First-principles data

C12H8Br2MnN4 in Pnnm
functional: r2SCAN+rVV10
remark: has imaginary modes; without LO-TO splitting
highest zone-center phonon frequency: 3224 cm⁻¹